Simulation summary

Q: What does DFT (r2SCAN) give for the Co_Fe defect (site 1 of 2) in FeNi₂ (P6̄2m, no. 189) (1 of 9 replaced)?
A: The density of states within about 0.4 eV of the Fermi level is 0.800 states/eV per atom, the spin polarisation near the Fermi level is -66.34 %, the net spin moment of the cell is 37.24 μB and the largest spin moment on one atom is 3.049 μB.

Q: What does HSE03 give for the Ta_Ti defect in TiSi₂ (titanium disilicide) (C2/c, no. 15) (1 of 10 replaced)?
A: The density of states within about 0.4 eV of the Fermi level is 0.248 states/eV per atom.

Task: estimate the DFT (r2SCAN) result for the V_Cu[0] defect in Ta₄CuGa (I422, no. 97) (supercell of 24 atoms).
Answer: density of states within about 0.4 eV of the Fermi level 0.736 states/eV per atom

Q: What does mBEEF give for La₂PdAu₃Ge₄ (C222, no. 21)?
A: The density of states within about 0.4 eV of the Fermi level is 0.390 states/eV per atom.

Q: What does hybrid DFT (HSE06) give for the Ga_Sn defect (site 2 of 3) in Ir₅Sn₇ (I4mm, no. 107) (1 of 21 replaced)?
A: The density of states within about 0.4 eV of the Fermi level is 0.314 states/eV per atom.

Q: What does DFT (PBEsol) give for a neutral O interstitial in CuSO4 (P-42c) (24-atom cell) (remark: doubtful)?
A: The density of states within about 0.4 eV of the Fermi level is 0.220 states/eV per atom, the spin polarisation near the Fermi level is -29.06 % and the net spin moment of the cell is 3.999 μB.

Task: estimate the DFT (PBEsol) result for the W_Nb defect in NbPd₂ (Immm, no. 71) (doped with 11.1% tungsten).
Answer: density of states within about 0.4 eV of the Fermi level 0.614 states/eV per atom

Q: What does hybrid DFT (HSE06) give for Sc₆GeSe₂S₃ (C2/m, no. 12)?
A: The density of states within about 0.4 eV of the Fermi level is 0.360 states/eV per atom.